Simulation summary

At the DD-r2SCAN level, a Nb substitutional on Zn (Nb_{Zn}) in wurtzite zinc monoxide (P63mc) (lowest-energy configuration for each charge state) (remark: not checked against measurements) shows a lowest principal value of the elastic dipole (positive if it expands the crystal) (charge +3, Fermi level at the valence band top) of 13.1 eV, a middle principal value of the elastic dipole (positive if it expands the crystal) (charge +3, Fermi level at the valence band top) of 20.7 eV and a highest principal value of the elastic dipole (positive if it expands the crystal) (charge +3, Fermi level at the valence band top) of 20.7 eV.

At the optB88-vdW//rev-vdW-DF2 level, CH2CO on the mixed aluminum/ruthenium-terminated RuAl (110) surface (remark: the same calculation in rev-vdW-DF2 missed its lab check; some starts fell apart, so it may be short-lived) shows an adsorption energy (negative if bound) of -2.06 eV and a formation energy (against CH4(g), H2O(g) and H2(g)) of 1.72 eV.

According to r2SCAN+rVV10 on rev-vdW-DF2 geometries, an ordered monolayer of the alcohol C4H10O (R-OH → RO* + H*, R = butyl, H* on a surface anion) on bare (110)-oriented RuO2 surface (remark: this kind of calculation missed its lab check; r2SCAN+rVV10's magnetism here may be an artefact; at one density or more, protons moved, so the layer isn't quite the equation's product; at one density or more, without spin, though the layer may be magnetic) has a packing density with the lowest energy per molecule (out of 2.55, 3.4 and 5.1) of 2.55 molecules/nm².

According to ωB97M-V/C-PCM//B3LYP-D4, the rupture of the Ti–O linkage of Ti(OSiH3)2(OH)–OSiH3 (a molecular model of titanium silicate) on reaction with HF in water (pathway with the entering group first bound to the metal, at 1 M etchant with 3 more explicit waters) (remark: this method missed its lab check; includes the metal's uptake of water; the metal may hold too few waters; forms with a further bridge, which can be much lower, were left out) has a Gibbs energy of the reactant complex relative to the separated reactants (25 °C) of 5.3 kJ/mol, a Gibbs energy of the first transition state relative to the separated reactants (Ti-F forms and H transfer, 25 °C) of 35.5 kJ/mol, a Gibbs energy of the first intermediate relative to the separated reactants (with the bond whole and a new group other than water on the metal, 25 °C) of -35.2 kJ/mol, a Gibbs energy of the second transition state relative to the separated reactants (H transfer, 25 °C) of 17.9 kJ/mol, a Gibbs energy of the second intermediate relative to the separated reactants (with the bond whole and a new group other than water on the metal, 25 °C) of -6.3 kJ/mol and a Gibbs energy of the third transition state relative to the separated reactants (Ti-O breaks, 25 °C) of 16.4 kJ/mol.

According to r2SCAN, Zn2SnO4 (P4122) doped with Mo on 6.25% of the Sn sites (7.7×10²⁰ cm⁻³) (without spin-orbit coupling, periodic arrangement of neutral dopant atoms, undoped bulk r2SCAN cell dimensions) (remark: not checked against measurements) has a mean energy of the minority-spin Mo d level in the conduction band (above the valence band edge) of 3.98 eV, a bottom of the minority-spin Mo d level in the conduction band (above the valence band edge) of 3.54 eV, a top of the minority-spin Mo d level in the conduction band (above the valence band edge) of 4.50 eV, a filling of the minority-spin Mo d level in the conduction band of 0.0 % and a share on Mo of the minority-spin Mo d level in the conduction band of 67 %.

At the HSE06 level, a Ni substitutional on Si (Ni_{Si}) in zinc-blende SiGe (F-43m) (an ordered alloy, charge +1, spin 1/2, about C3v symmetry, nucleus: Si with 4 Ge at 2.40 Å, 7.86 Å from the atom with the most spin, mean of 3 alike) (remark: sensitive to the k-mesh) shows a net spin on the atom (in its Voronoi cell) of 0.006 electrons and a net p spin on the atom (in its PAW sphere) of 0.003 electrons.

At the DD-PBE0 on HSE06 geometries level, a F substitutional on O adjacent to an Al substitutional on Hf (F_{O}–Al_{Hf}) in hafnium zirconate (Pc) (polar orthorhombic phase, Hf and Zr in alternate (001) planes, charge -1, spin 1/2, on the O site with 2 Hf and 1 Zr at a mean 2.11 Å, about C1 symmetry, nucleus: Zr with 6 O at 2.05 to 2.25 Å and 1 F at 2.56 Å, with the most spin) shows a net spin on the atom (in its Voronoi cell) of 0.479 electrons.

At the PBEsol on r2SCAN+rVV10 geometries level, rock-salt MgO:Nb,Li with 2 Nb_Mg and 6 Li_Mg in 16 formula units (lowest arrangement found, stress-free, space group Fmmm, pseudocubic axes a ≤ b ≤ c) (remark: not checked against measurements) shows a mean Born effective charge of Mg along a of 1.99 e, a mean Born effective charge of Mg along b of 2.09 e, a mean Born effective charge of Mg along c of 2.09 e, a mean Born effective charge of Li along a of 1.17 e, a mean Born effective charge of Li along b of 1.06 e and a mean Born effective charge of Li along c of 1.06 e.

According to RPBE//rev-vdW-DF2, CH3C(O)2CHC(CH)O/Ir(100) (remark: the same calculation in rev-vdW-DF2 missed its lab check) has a formation energy (against CH4(g), H2O(g) and H2(g)) of 7.67 eV.

According to HSE06, a vacant O site adjacent to an Al substitutional on Hf (Va_{O}–Al_{Hf}) in ferroelectric orthorhombic hafnium(IV) oxide (charge +2, spin 1/2, on the O site with 4 Hf at a mean 2.18 Å, about C1 symmetry, nucleus: O with 1 Al at 1.96 Å and 2 Hf at 2.05 to 2.17 Å, 2.38 Å from the atom with the most spin) (remark: the electron may be partly the host's own) has a net p spin on the atom (in its PAW sphere) of 0.160 electrons.

At the rev-vdW-DF2 level, I abstraction from adsorbed SiI3N(C(CH3)(NCH3))(CH3), giving SiI2N(C(CH3)(NCH3))(CH3)* and I*, on Ni/Si-terminated NiSi(010) (axes b < a < c) (remark: this method missed its lab check; a lower, chelated state may have been missed) shows an activation barrier from the adsorbed reactant of 0.20 eV.

At the rev-vdW-DF2 level, the band of the rock of CH2 bonded to C and S (mixed with the rock of CH3 bonded to C; one mode per cell) at the reacting site after the step EtSH → SEt* + H* (EtSH dissociates at a bond to H) on clean W(110) (simulation cell of 1.1 nm²) (remark: such values missed their lab check in r2SCAN+rVV10; the product may have lower forms) shows a harmonic wavenumber of 742 cm-1.

At the HSE06 on r2SCAN geometries level, an O atom (bonded to 2 In and 2 Zn; 3.79 Å from the defect) at an O vacancy holding one H (charge +1; as H on metal; the missing O was bonded to 3 In; nearest metals In at 2.0 Å, In at 2.0 Å, In at 2.2 Å, Zn at 3.3 Å and In at 3.6 Å) in In-Zn-O in the amorphous phase (In:Zn at. ratio 5:1) (remark: such values missed their lab check; a learned potential made the glass) shows a quadrupole coupling C_Q of ¹⁷O of 3.74 MHz.

At the r2SCAN level, a suspended (100)-oriented film, 0.67 nm in thickness, of tantalum(IV) carbide (Fm-3m) (thickness of 3 atomic planes) shows a density of states at the Fermi level of 0.287 states/(eV atom).

According to r2SCAN, a Zn atom (bonded to 4 O; 2.46 Å from the defect) at interstitial H (charge +1; as a hydroxyl; nearest metals Zn at 2.4 Å, Zn at 2.4 Å, Zn at 2.5 Å, Zn at 2.6 Å and In at 2.6 Å) in amorphous In-Zn oxide (In:Zn = 1:2) (remark: not checked against measurements; a learned potential made the glass; without the cell's charged background, about 0.2 eV higher per unit of positive charge; with the core hole its sign may differ) has an initial-state Zn 1s binding-energy shift (relative to its element's mean in the defect-free film) of 0.43 eV and an initial-state Zn 1s binding-energy shift (relative to the same atom without the defect) of 0.38 eV.

At the r2SCAN level, a Zn atom (bonded to 4 O; 3.82 Å from the defect) at interstitial H (charge -1; as a hydroxyl; nearest metals Zn at 2.5 Å, Zn at 2.6 Å, In at 2.7 Å, In at 2.8 Å and In at 2.9 Å) in In-Zn-O in the amorphous phase (In:Zn at. ratio 2:1) (remark: not checked against measurements; a learned potential made the glass; metals trap two of the electrons, and in HSE06 such forms are almost never as stable as charge +1; includes a lasting rearrangement of the glass; without the cell's charged background, about 0.2 eV higher per unit of positive charge; with the core hole its sign may differ) shows an initial-state Zn 1s binding-energy shift (relative to its element's mean in the defect-free film) of 0.12 eV and an initial-state Zn 1s binding-energy shift (relative to the same atom without the defect) of 0.10 eV.

According to PBEsol, yttrium-doped HfO2 in the polar Pca2_1 phase, Y on 6.25% of cation sites with compensating V_O on 1.56% of O sites ((111) thin film, in-plane biaxial strain +1%, one Hf30Y2O63 quasirandom supercell, homogeneous ferroelectric switching along the polar/spacer layer-exchange path) (remark: not checked against measurements; another path to the same state is lower) has a switching barrier of 84.5 meV per formula unit.

At the r2SCAN+rVV10 level, monoclinic (P21/c) Hf0.5Zr0.5O2 with Si on 3.12% of the cation sites and Ce on 3.12% of the cation sites (stress-free, one quasi-random Hf15Zr15SiCeO64 cell) (remark: not checked against measurements) shows a Hill bulk modulus of 213 GPa and a Hill shear modulus of 89 GPa.

According to LC-ωPBE-D3(BJ)/SMD//B3LYP-D4, Si-N bond breaking by 2 HF (aqueous, Si3N4 cluster model Si(NHSiH3)2(NH2)-NH2) (3 more waters included explicitly, 1 mol dm⁻³ etchant with its components already associated, proceeds associatively) (remark: this method missed its lab check) has a Gibbs energy of the product complex relative to the separated reactants (25 °C) of -108.2 kJ/mol.

According to r2SCAN, W on Ga's site with added F near the interface of amorphous HfO2 on amorphous InGaZnO4 (6.1 Å into the amorphous InGaZnO4 from interface 1) (remark: one site in one model; includes a wider rearrangement of the stack; an unsure charge correction; not checked against measurements) has a passivation reaction energy (negative if exothermic) exchanging atoms with F2 molecules (Fermi level at mid-gap of amorphous InGaZnO4) of -1.72 eV and a passivation reaction energy (negative if exothermic) from HF, releasing 1/2 H2 (Fermi level at mid-gap of amorphous InGaZnO4) of 1.10 eV.

According to r2SCAN+rVV10, the tetragonal polymorph of HfO2 (P42/nmc) with titanium replacing 12.5% of the host cations (epitaxial constraint: polar phase (111), biaxial strain -2%, orientation of lowest energy for this phase, 1 SQS, Hf28Ti4O64) (remark: not checked against measurements; the tetragonal cell is distorted, and is tetragonal only on average) has a theoretical band gap (counting any defect levels) of 3.4 eV.

At the HSE06 on r2SCAN+rVV10 geometries level, ZrSSe (S-Zr-Se upward) on ZrS2, AbC AcB stacked heterobilayer (stacking notation starts at the bottom, capitals mark anions, common in-plane lattice imposed on the layers) (remark: not checked against measurements) shows a valence band maximum relative to the vacuum above (at Γ) of -6.410 eV, a share of the valence band maximum on layer 1 from the bottom of 0.00 %, a share of the valence band maximum on layer 2 from the bottom of 100 %, a conduction band minimum relative to the vacuum above (at M) of -5.093 eV, a share of the conduction band minimum on layer 1 from the bottom of 83 % and a share of the conduction band minimum on layer 2 from the bottom of 17 %.

According to PBEsol on HSE06 geometries, Ga on Si's site next to Sn on Si's site in α-quartz SiO2 (P3221) (charge 0, spin 1/2, about C1 symmetry, nucleus: O with 1 Ga at 1.98 Å and 1 Sn at 2.00 Å, with the most spin) has an isotropic ¹⁷O hyperfine coupling a of -15.8 MHz, an axial ¹⁷O hyperfine coupling b (A∥ = a + 2b) of -88.4 MHz, a quadrupole coupling eQVzz/h of ¹⁷O of -6.98 MHz and a net spin on the atom (in its Voronoi cell) of 0.617 electrons.

At the rev-vdW-DF2//r2SCAN+rVV10 level, the reaction Ga(NH2)* + 2 F* → Ga vacancy + GaF2(NH2)(g) at a top Ga atom (originally bonded to 3 F and 2 O) on (010) surface of fluorinated β-Ga2O3, 11.6 F atoms/nm² (cell area 1.37 nm²) (remark: not checked against measurements; the surface is metastable, as it has a lower form) shows a desorption energy of the etch product of 4.73 eV.